Relaxed structures from a DFT study of WBr5 adsorbed on Si-terminated tetragonal WSi2(112) precovered with 6.4 Cl per nm²

They can include metastable forms and reference structures, such as a clean host or a free molecule. Learned potentials proposed many of the starting structures, and made any amorphous part.

A slab (Cl8Si60W24), relaxed in rev-vdW-DF2 with the first 48 atoms held:
92
Lattice="12.8777 0 0 -3.2607 9.6582 0 0 0 30" pbc="T T F"
Si 3.079 3.092 6
Si 9.518 3.092 6
Si -0.154 6.311 6
Si 6.285 6.311 6
Si 3.051 9.531 6
Si 9.49 9.531 6
Si 5.51 2.3 6.67
Si 11.949 2.3 6.67
Si 2.276 5.519 6.67
Si 8.715 5.519 6.67
Si -0.957 8.739 6.67
Si 5.482 8.739 6.67
W 1.479 1.485 7.321
W 7.918 1.485 7.321
W 4.685 4.705 7.321
W 11.124 4.705 7.321
W 1.451 7.924 7.321
W 7.89 7.924 7.321
Si 3.887 0.671 7.973
Si 10.326 0.671 7.973
Si 0.654 3.89 7.973
Si 7.093 3.89 7.973
Si 3.86 7.109 7.973
Si 10.299 7.109 7.973
Si 3.085 3.098 8.643
Si 9.524 3.098 8.643
Si -0.148 6.317 8.643
Si 6.29 6.317 8.643
Si 3.057 9.537 8.643
Si 9.496 9.537 8.643
W 5.493 2.283 9.294
W 11.932 2.283 9.294
W 2.26 5.503 9.294
W 8.699 5.503 9.294
W -0.973 8.722 9.294
W 5.465 8.722 9.294
Si 1.462 1.468 9.946
Si 7.901 1.468 9.946
Si 4.668 4.688 9.946
Si 11.107 4.688 9.946
Si 1.435 7.907 9.946
Si 7.874 7.907 9.946
Si 3.893 0.676 10.616
Si 10.332 0.676 10.616
Si 0.66 3.896 10.616
Si 7.099 3.896 10.616
Si 3.866 7.115 10.616
Si 10.304 7.115 10.616
W 3.067 3.088 11.243
W 3.038 9.519 11.215
W 9.511 3.091 11.254
W -0.139 6.31 11.256
W 6.286 6.308 11.257
W 9.485 9.537 11.29
Si 2.278 5.513 11.867
Si 8.706 5.518 11.882
Si 5.466 8.748 11.854
Si -0.948 8.753 11.886
Si 5.503 2.281 12.008
Si 11.949 2.287 12.003
Si 1.475 1.504 12.739
Si 7.864 1.469 12.787
Si 4.681 4.677 12.766
Si 11.116 4.664 12.758
Si 1.454 7.89 12.783
Si 7.892 7.9 12.777
W 3.883 7.133 13.148
W 10.328 7.115 13.125
W 3.908 0.676 13.209
W 10.309 0.691 13.181
W 7.133 3.942 13.185
W 0.708 3.953 13.179
Si 3.102 3.072 13.821
Si 9.508 3.057 13.836
Si -0.175 6.266 13.828
Si 3.071 9.525 13.808
Si 6.284 6.271 13.852
Si 9.63 9.428 13.87
Si 5.561 8.679 14.32
Si 8.97 5.425 14.485
Si 2.485 5.455 14.471
Si -0.717 8.583 14.523
Si 11.621 1.325 15.141
Si 4.701 1.393 15.467
Cl -0.087 3.138 15.479
Cl 6.279 3.071 15.458
Cl 2.351 5.605 16.546
Cl 8.907 5.436 16.575
Cl -0.944 8.432 16.597
Cl 5.759 0.102 16.778
Cl 3.397 2.275 16.863
Cl 11.347 0.77 17.104
